First-principles data

| Crystal | Symmetry | Theory | Result |
|---|---|---|---|
| Ba3GaAlSn2 | Imm2 | r²SCAN | elastic constant C44 18.1 GPa; elastic constant C55 16.3 GPa; elastic constant C66 30.4 GPa |
| CdSnP14 | Pnma | r²SCAN | elastic constant C11 26.9 GPa; elastic constant C12 7.6 GPa; elastic constant C13 8.0 GPa; elastic constant C22 172 GPa; elastic constant C23 16.6 GPa; elastic constant C33 34.5 GPa |
| ScNb2Pd9 | I4/mmm | r²SCAN | elastic constant C11 257 GPa; elastic constant C12 166 GPa; elastic constant C13 150 GPa; elastic constant C33 267 GPa; elastic constant C44 100 GPa; elastic constant C66 116 GPa |
| Ta3SiN | Cmcm | r²SCAN | elastic constant C44 110 GPa; elastic constant C55 153 GPa; elastic constant C66 162 GPa |
| Ca3MgTe4 | P4/mmm | r²SCAN+rVV10 | elastic constant C11 77.9 GPa; elastic constant C12 33.1 GPa; elastic constant C13 17.6 GPa; elastic constant C33 97.1 GPa; elastic constant C44 22.3 GPa; elastic constant C66 40.2 GPa |
| Hf2Sc | C2/c | r²SCAN | elastic constant C11 167 GPa; elastic constant C12 52.5 GPa; elastic constant C13 51.7 GPa; elastic constant C22 165 GPa; elastic constant C23 49.7 GPa; elastic constant C33 170 GPa |
| Dy2CoS2O14Te2 | P-1 | r²SCAN+U | elastic constant C45 3.8 GPa; elastic constant C46 -4.1 GPa; elastic constant C56 8.0 GPa |
| C3H5ClN2O | P21/c | r²SCAN+rVV10 | elastic constant C11 20.5 GPa; elastic constant C12 12.1 GPa; elastic constant C13 17.8 GPa; elastic constant C22 24.6 GPa; elastic constant C23 15.5 GPa; elastic constant C33 30.1 GPa |
| La4Ir3Ga | Pmm2 | r²SCAN | elastic constant C11 108 GPa; elastic constant C12 66.4 GPa; elastic constant C13 64.4 GPa; elastic constant C22 106 GPa; elastic constant C23 71.3 GPa; elastic constant C33 89.5 GPa |
| Pd5Fe3 | Cmmm | r²SCAN | elastic constant C44 81.0 GPa; elastic constant C55 91.7 GPa; elastic constant C66 90.5 GPa |
| V3OF11 | Pc | r²SCAN+U+rVV10 | elastic constant C46 -2.1 GPa |
| BaSrNiIr | R3m | r²SCAN+rVV10 | elastic constant C11 89.8 GPa; elastic constant C12 38.0 GPa; elastic constant C13 5.7 GPa; elastic constant C33 25.1 GPa; elastic constant C44 1.4 GPa; elastic constant C14 0.7 GPa |
| Ni4Fe | Immm | r²SCAN | elastic constant C44 138 GPa; elastic constant C55 58.3 GPa; elastic constant C66 128 GPa |
| In3PdSr4 | Pmm2 | r²SCAN | elastic constant C44 10.6 GPa; elastic constant C55 15.3 GPa; elastic constant C66 24.1 GPa |
| SnGaTi4 | C2/m | r²SCAN | elastic constant C44 96.1 GPa; elastic constant C55 78.8 GPa; elastic constant C66 111 GPa; elastic constant C15 -15.9 GPa; elastic constant C25 -5.2 GPa; elastic constant C35 16.1 GPa |
| CoYB4 | Pbam | r²SCAN | elastic constant C11 512 GPa; elastic constant C12 83.7 GPa; elastic constant C13 72.3 GPa; elastic constant C22 512 GPa; elastic constant C23 80.4 GPa; elastic constant C33 348 GPa |